Calculated properties

BaPbHf2O6 in Fm-3m, No. 225 by DD-r2SCANH with spin-orbit coupling => bandgap difference (lowest direct − fundamental, DD-r2SCANH) 0.00 eV
In6Te4Se5 in Cm, No. 8 by DFT (PBE) => net spin moment 0.0 μB/atom
Na2LiVF6 in C2/m, No. 12 by r2SCAN+U (remark: the magnetic order is undecided) => net spin moment 0.2 μB/atom
RbAs2F7 in C2, No. 5 by HSE06 hybrid DFT => calculated band gap Eg 6.4 eV